DFT results

Task: estimate the ωB97M-V with measured sublimation enthalpies and rev-vdW-DF2's formation energy of the solid result for the reaction 3 Ir(acac)(CO)2(g) + SiHCl3(g) + H2(g) → Ir3Si(s) + 3 CH3C(O)CHCCH2(g) + 3/2 CO2(g) + 9/2 CO(g) + 3 HCl(g) + 3/2 H2O(g) (acac: acetylacetonate) (remark: this method missed its lab check).
Answer: enthalpy of reaction at 298 K 6.81 eV

Task: estimate the ωB97M(2) with measured sublimation enthalpies and rev-vdW-DF2's formation energy of the solid result for the reaction TaCp(CO)4(g) + Si2Cl6(g) + 11/2 H2(g) → TaSi2(s) + 5/2 C2H4(g) + 4 CO(g) + 6 HCl(g) (remark: the same calculation in ωB97M-V missed its lab check).
Answer: enthalpy of reaction at 298 K 5.75 eV

Task: estimate the ωB97M-V with measured sublimation enthalpies result for the reaction Ru(tmm)(CO)3(g) + 5/2 HCHO(g) → Ru(s) + 2 C2H4(g) + 11/2 CO(g) + 3/2 H2(g) (tmm: trimethylenemethane) (remark: this method missed its lab check).
Answer: enthalpy of reaction at 298 K 1.22 eV

Q: What does ωB97M(2) with measured sublimation enthalpies give for the reaction Rh(EtCp)(cod)(g) + 9/4 CH3OH(g) → Rh(s) + 15/2 C2H4(g) + 9/4 CO(g) (cod: 1,5-cyclooctadiene) (remark: the same calculation in ωB97M-V missed its lab check)?
A: The enthalpy of reaction at 298 K is 5.19 eV.